Computed values

compound  symmetry  method  theoretical electronic band gap [eV]
Ac2TeS2  #164  DFT-HSE06  3.09
La2AgPO2  #194  DD-r²SCANH with spin-orbit coupling  1.00